Simulation summary

We ran r²SCAN on Ga impurity in cubic OsAl in Pm-3m (chemical potentials bounded by the elemental phases or spontaneous vacancy formation, competing compounds not considered) (remark: this method missed its lab check; this route is in doubt) and found that its equilibrium activation energy of diffusion by Os vacancies, from its most stable site (Os-rich) is 4.55 eV, its equilibrium activation energy of diffusion by Al vacancies, from its most stable site (Os-rich) is 6.07 eV, its equilibrium activation energy of diffusion by Os vacancies, from its most stable site (Al-rich) is 3.39 eV and its equilibrium activation energy of diffusion by Al vacancies, from its most stable site (Al-rich) is 8.45 eV.